First-principles data

| Formula | Space group | Functional | V/N [A^3/atom] |
|---|---|---|---|
| GaInPSb | R3m | MACE-MPA-0 (machine-learned potential) | 28.0 |